Calculated properties

Task: estimate the r2SCAN meta-GGA result for the (100) surface of ZrGa2 in Cmmm.
Answer: work function 3.91 eV

Task: estimate the r2SCAN+rVV10 result for Pd₅Hf₃Na (001) in I4mm (a different cut).
Answer: surface energy 0.82 J/m²